crystal	symmetry	case	method	remark	result
2H-copper scandium oxide	P63/mmc	-	LDA	-	wavenumber of the lowest-lying optical phonon at the Brillouin zone centre (negative if imaginary) 48.74 cm^-1
KTaO2S	P4mm	-	PET-OMat-S (machine-learned potential)	-	wavenumber of the lowest-lying optical phonon at the Brillouin zone centre (negative if imaginary) 113.3 cm^-1
LaYO3	P3m1	+3% biaxial strain in the (0001) plane	GGA-PBEsol	-	wavenumber of the lowest-lying optical phonon at the Brillouin zone centre (negative if imaginary) 118.8 cm^-1; relative permittivity εr (electronic contribution, averaged over directions) 4.751; polarization-averaged long-wavelength refractive index 2.180; linear birefringence (e-ray index minus o-ray index) -0.014
ScSb3Se3Te3	R3m	-	SevenNet-0+D3(BJ) (machine-learned potential)	-	wavenumber of the lowest-lying optical phonon at the Brillouin zone centre (negative if imaginary) 14.72 cm^-1
NaNdBiI	P4/mmm	-	MACE-MPA-0 (machine-learned potential)	-	wavenumber of the lowest-lying optical phonon at the Brillouin zone centre (negative if imaginary) 47.15 cm^-1
2H-germanium	-	+1% uniaxial strain along [11-20]	SCAN	-	wavenumber of the lowest-lying optical phonon at the Brillouin zone centre (negative if imaginary) 53.61 cm^-1
YRu2P2	I4/mmm	-	vdW-DF	-	wavenumber of the lowest-lying optical phonon at the Brillouin zone centre (negative if imaginary) 93.70 cm^-1
rocksalt zirconium nitride	Fm-3m	+3% biaxial strain in the (001) plane	RPBE	-	wavenumber of the lowest-lying optical phonon at the Brillouin zone centre (negative if imaginary) 385.9 cm^-1
InGaTe2	P-3m1	-	PET-OMat-S+D3(BJ) (machine-learned potential)	-	wavenumber of the lowest-lying optical phonon at the Brillouin zone centre (negative if imaginary) 18.58 cm^-1
InSbSe3	R3m	+1.5% biaxial strain in the (0001) plane	MACE-MPA-0+D3(BJ) (machine-learned potential)	-	wavenumber of the lowest-lying optical phonon at the Brillouin zone centre (negative if imaginary) 41.10 cm^-1
Bi2RuTiO6	P4/mmm	-	SevenNet-0 (machine-learned potential)	-	wavenumber of the lowest-lying optical phonon at the Brillouin zone centre (negative if imaginary) -222.4 cm^-1
YSc2InN4	I4/mmm	-	r²SCAN	doubtful: two programs disagree under PBEsol	wavenumber of the lowest-lying optical phonon at the Brillouin zone centre (negative if imaginary) 143.2 cm^-1
InAlCdO4	R3m	-	GGA-PBEsol	-	wavenumber of the lowest-lying optical phonon at the Brillouin zone centre (negative if imaginary) 68.43 cm^-1
HfSi	Cmmm	on the lattice of TiSi	GGA-PBEsol	-	wavenumber of the lowest-lying optical phonon at the Brillouin zone centre (negative if imaginary) 180.2 cm^-1
CdZn3S3Se	Cm	-	r²SCAN	-	wavenumber of the lowest-lying optical phonon at the Brillouin zone centre (negative if imaginary) 51.78 cm^-1; relative permittivity εr (electronic contribution, averaged over directions) 5.628; polarization-averaged long-wavelength refractive index 2.372
ordered Ge0.25Si0.75	Pmn21	-	MACE-MPA-0 (machine-learned potential)	-	wavenumber of the lowest-lying optical phonon at the Brillouin zone centre (negative if imaginary) 102.3 cm^-1
Mg2Cd3Hg3S8	P222	-	PET-OMAD-S+D3(BJ) (machine-learned potential)	-	wavenumber of the lowest-lying optical phonon at the Brillouin zone centre (negative if imaginary) 20.20 cm^-1
ordered AlP0.2As0.8	R3m	-	GFN1-xTB (tight binding)	-	wavenumber of the lowest-lying optical phonon at the Brillouin zone centre (negative if imaginary) 39.26 cm^-1
SnSi3Ge4	P-4m2	-1.6% uniaxial strain along [001]	r²SCAN	-	wavenumber of the lowest-lying optical phonon at the Brillouin zone centre (negative if imaginary) 61.95 cm^-1
ScAgCdAl	F-43m	-	PET-OMat-S (machine-learned potential)	-	wavenumber of the lowest-lying optical phonon at the Brillouin zone centre (negative if imaginary) 111.5 cm^-1
Ca2SnZrO6	Fm-3m	at 5 GPa	rigid-ion Morse (force field)	-	wavenumber of the lowest-lying optical phonon at the Brillouin zone centre (negative if imaginary) -226.3 cm^-1
MnFe3	Cmmm	-	LDA	-	wavenumber of the lowest-lying optical phonon at the Brillouin zone centre (negative if imaginary) 125.0 cm^-1
B1 lead selenide	-	+1% biaxial strain in the (001) plane	PET-MAD-S 1.6 (machine-learned potential)	-	wavenumber of the lowest-lying optical phonon at the Brillouin zone centre (negative if imaginary) 32.87 cm^-1
Sc2ZrNbAg4	Pmm2	-	PET-OMat-S (machine-learned potential)	-	wavenumber of the lowest-lying optical phonon at the Brillouin zone centre (negative if imaginary) 45.64 cm^-1